DFT results

r2SCAN predicts that palladium diantimonide in Pnnm, orthorhombic (+2.4% uniaxial strain along [010]) has a first-shell Sb bond distance (max.) of 2.883 Å and an average transverse strain of -0.668 %.
r2SCAN gives Sb2O5 in Fdd2 (-1% biaxial strain in the (001) plane) a first-shell Sb bond distance (max.) of 1.978 Å.